Computed values

We ran WC on V4Co5Sb5 (I-4) (-1% biaxial strain in the (100) plane) (remark: doubtful) and found that its hole mass (harmonic mean over directions) is 1.635 m_e.

When 6H-silicon carbide (P63mc) is calculated with GFN1-xTB (tight binding) (remark: doubtful: the result may have an error that comes from the set-up or the analysis), the hole mass (harmonic mean over directions) is 0.887 m_e. In the lab, it shows a hole mass of 1 m_e (6H).

We ran DFT (LDA) on Li2Ga2Se3Te (C2) and found that its hole mass (harmonic mean over directions) is 0.393 m_e.

When PBr2 (P-1) is calculated with vdW-DF-C09, the hole mass (harmonic mean over directions) is 1.031 m_e.

When LiLa2FeO6 (R-3) (-3% biaxial strain in the (11-20) plane, other dimensions held) is calculated with DFT-HSE06 (remark: not the ground state), the hole mass (harmonic mean over directions) is 1.280 m_e, the largest spin moment on one atom is 2.631 μB, the energy relative to the unstrained cell is 22.01 meV/atom and the mean in-plane stress, positive in tension is -11.44 GPa.

We ran DFT-r2SCAN on Pb5Se4Te (Immm) and found that its hole mass (harmonic mean over directions) is 0.130 m_e.

We ran r2SCAN+D3(BJ)-ATM+SOC on BaSr2Mg3O6 (C2) (+4.5% shear strain between [100] and [010]) and found that its hole mass (harmonic mean over directions) is 2.930 m_e.

We ran DFT-PBEsol on Ca4Bi2O (I4/mmm) (+3% biaxial strain in the (100) plane) and found that its hole mass (harmonic mean over directions) is 0.166 m_e, its energy relative to the unstrained cell is 13.59 meV/atom and its mean in-plane stress, positive in tension is 2.778 GPa.

We ran DFT-HSE06 on Cs4In4As3P (P1) (remark: doubtful) and found that its hole mass (harmonic mean over directions) is 1.310 m_e.

We ran DFT (LDA) on CdSnZn2Te4 (I-4) (remark: doubtful: the gap is so narrow that the bands may be inverted) and found that its hole mass (harmonic mean over directions) is 0.438 m_e.

We ran PBEsol+D3 on sulfur (Cmme) and found that its hole mass (harmonic mean over directions) is 0.839 m_e.

We ran TM on Ta3V3N10 (Amm2) and found that its hole mass (harmonic mean over directions) is 0.424 m_e.

When lithium gallium nitride (Ia-3) (-3% biaxial strain in the (110) plane) is calculated with SG4, the hole mass (harmonic mean over directions) is 0.705 m_e.

When Bi6O8S (R-3) is calculated with DFT (LDA), the hole mass (harmonic mean over directions) is 1.702 m_e.

When KBaP (F-43m) (+2.4% biaxial strain in the (110) plane) is calculated with AK13 (remark: doubtful), the hole mass (harmonic mean over directions) is 2.041 m_e.

When K2CdSnI6 (R3) (-2% biaxial strain in the (0001) plane) is calculated with DFT-PBEsol, the hole mass (harmonic mean over directions) is 0.617 m_e, the energy relative to the unstrained cell is 2.807 meV/atom and the mean in-plane stress, positive in tension is -0.521 GPa.